| Formula | Symmetry | Case | Method | Remark | Result |
|---|---|---|---|---|---|
| amorphous In-Ga-Zn oxide (In:Ga:Zn = 1:3:2) | - | Ga atom (bonded to 4 O; 3.24 Å from the defect) at an O vacancy (charge +2; the missing O was bonded to 1 In, 1 Ga and 1 Zn; nearest metals Zn at 2.4 Å, In at 2.9 Å, Ga at 3.2 Å, Ga at 3.3 Å and Ga at 3.4 Å) | r²SCAN | not checked against measurements; a learned potential made the glass; without the cell's charged background, about 0.2 eV higher per unit of positive charge; with the core hole its sign may differ | initial-state Ga 1s binding-energy shift (relative to its element's mean in the defect-free film) 0.20 eV; initial-state Ga 1s binding-energy shift (relative to the same atom without the defect) 0.50 eV |
| reaction Mo((CH3)3CN)(N(CH3)2)* → Mo((CH3)3CN)* + N(CH3)2* on Mo(321) | - | - | harmonic transition-state theory on rev-vdW-DF2 | this method missed its lab check on barriers; a ligand is bound by another atom than usual | log10 of the forward rate constant in s⁻¹ (200 °C) 4.4; log10 of the forward rate constant in s⁻¹ (300 °C) 6.1; log10 of the forward rate constant in s⁻¹ (400 °C) 7.2 |
| gaseous W(C2Me2)(CO)4 | - | name: (2-butyne)tetracarbonyltungsten | PBE0-D3(BJ)//ωB97X-D3(BJ) | not checked against measurements | vertical ionization energy 7.59 eV; adiabatic ionization energy 7.42 eV; vertical electron affinity 0.62 eV; adiabatic electron affinity 1.03 eV; anion vertical detachment energy 2.04 eV |
| SiO2/Si0.75Ge0.25(001) strained to Si | - | Si atom (bonded to 2 Si at 2.35 to 2.36 Å and 1 Ge at 2.37 Å; 2.3 Å from the defect's centre; 3.4 Å into the Si0.75Ge0.25 from the interface) at a Si vacancy (charge -1; spin moment 1 μB; 4.8 Å into the Si0.75Ge0.25 from the interface) in a stack | r²SCAN ΔSCF on HSE06 geometries | atoms' shifts narrowly missed their lab check; one small model of the interface; the alloy is an ordered stand-in; the mean of any spin-split line; includes a move of the unpaired electrons, which photoemission may not show; the frozen core made Si's shifts 12% too large in test molecules; not converged with the cell's size | core-level Si 2p binding-energy shift (relative to the same atom without the defect) -1.00 eV |
| copper (Cu) | Fm-3m | substitutional Mo-S pair (both on Cu sites), 108-site cell, d_pair = 2.38 Å, site-to-site distance 2.53 Å, 4 host neighbors in common | r²SCAN | - | shortest S-Cu distance 2.49 Å; displacement of S off the lattice site 0.08 Å |
| amorphous ternary oxide containing gallium and zinc in a mole ratio of 2 to 1 | - | O atom (bonded to 2 Ga and 1 Zn; 3.34 Å from the defect) at an O vacancy (charge 0; the missing O was bonded to 2 Ga and 1 Zn; nearest metals Ga at 1.5 Å, Ga at 1.7 Å, Zn at 2.2 Å, Ga at 3.2 Å and Ga at 3.3 Å) | LAK on r²SCAN geometries | such values missed their lab check; a learned potential made the glass; the sign means little, as η is near 1 | quadrupole coupling C_Q of ¹⁷O -3.31 MHz |
| 4H-SiC | P63mc | N on C's site next to interstitial H, 4H polytype, charge +1, spin 1/2, on the quasi-cubic site of C, about Cs symmetry | DD-PBE0 on HSE06 geometries | this charge is never the stable one | net spin on all the C atoms 0.36 electrons; net spin on all the H atoms 0.44 electrons; net spin on all the N atoms 0.02 electrons; net spin on all the Si atoms 0.18 electrons |
| amorphous In-Zn oxide (In:Zn = 1:1) | - | O atom (bonded to 2 In and 2 Zn at 2.00 to 2.33 Å), defect-free, quenched sample 1 | r²SCAN | such values missed their lab check; a learned potential made the glass | quadrupole coupling C_Q of ¹⁷O 1.83 MHz; field-gradient asymmetry η 0.83 |
| underdense amorphous InGaZnO4 of density 5.53 g/cm³ | - | Zn atom (bonded to 4 O; 3.54 Å from the defect) at an O vacancy (charge 0; the missing O was bonded to 1 In, 1 Ga and 1 Zn; nearest metals Zn at 2.2 Å, In at 2.2 Å, Ga at 2.6 Å, Zn at 3.2 Å and Zn at 3.3 Å) | r²SCAN | not checked against measurements; a learned potential made the glass; it may ionize in a larger cell; with the core hole its sign may differ | initial-state Zn 1s binding-energy shift (relative to its element's mean in the defect-free film) 0.17 eV; initial-state Zn 1s binding-energy shift (relative to the same atom without the defect) 0.05 eV |
| fluorinated α-Al2O3(0001), with 15.3 F per nm² | - | top Al atom (originally bonded to 3 O and 3 F) carrying 3 Cl (the surface has 3 F fewer), 1.37 nm² cell | r²SCAN+rVV10 | a state may be metastable | Bader charge of the Al atom 2.55 e; total Bader charge of the ligands -2.43 e; outward displacement of the Al atom 0.11 Å; length of the Al atom's shortest bond to the surface 1.94 Å; number of the Al atom's remaining bonds to the surface 3 |
| single Hf atom on suspended single-layer GaS with one V_S in the top face | - | - | HSE06+rVV10 on r²SCAN+rVV10 geometries | the same calculation in r2SCAN+rVV10 missed its lab check | binding energy (at its deepest site, against the free atom, positive if bound) 6.35 eV; energy relative to the free atom (at the transition state for passing through) -2.36 eV; energy relative to an adatom on the pristine sheet (at its deepest site) -5.41 eV; energy relative to an adatom on the pristine sheet (at the transition state for passing through) -1.43 eV |
| the gas-phase dissociative ionization e⁻ + Ni(C2H4)(CO)3 → Ni(CO)3 + C2H4⁺ + 2 e⁻ | - | - | ωB97M-V//ωB97X-D3(BJ) | not checked against measurements | thermochemical threshold energy at 0 K 10.86 eV |
| gas-phase electron-impact dissociative ionization ReOCl2 + e⁻ → Cl⁺ + ReOCl + 2e⁻ | - | - | r²SCAN-D4//ωB97X-D3(BJ) | not checked against measurements | thermochemical threshold energy at 0 K 17.45 eV |
| clean (110) surface of RuAl | - | surface Ru atom (bonded to H, 6 Al and 4 Ru; level with the adsorbate-free surface's top heavy atom; one of 2 alike) beside reacted SiH3(NMe2) (split into C2H7NSi (on Al and Ru) and 2 × H (on Ru)), surface coverage 1.00 nm⁻² | r²SCAN ΔSCF on r²SCAN+rVV10 geometries | its lab check passed, but had no case like this; other products may be lower | core-level Ru 3d5/2 binding-energy shift (relative to the substrate's own line) -0.02 eV; initial-state part of the Ru 3d5/2 shift (relative to the substrate's own line) 0.10 eV; final-state (screening) part of the Ru 3d5/2 shift (relative to the substrate's own line) -0.12 eV |
| gas-phase dissociation AsCl2(NHMe) → AsCl2 + NHMe | - | - | CCSD(T)//ωB97X-D3(BJ) | not checked against measurements | bond dissociation energy at 0 K 2.84 eV |
| first transition state in the aqueous cleavage of the Si-Si bond of SiH2(OH)-SiH2PH2 (a cluster model of phosphorus-doped silicon) by water | - | 3 further explicit waters, in pure water, direct path with no adduct; at this point: Si-O forms, Si-Si breaks and H transfer | ωB97M-V/SMD//B3LYP-D4 | - | Si-Si Wiberg bond order (bond to the leaving group) 0.22; intrinsic atomic orbital charge on the central Si 1.30 e; intrinsic atomic orbital charge on the leaving Si -0.19 e; Si-O Wiberg bond order (forming bond) 0.67 |